- PtTe₅ [No. 164]: r2SCAN+rVV10 shear modulus 24 GPa, Young's modulus 59 GPa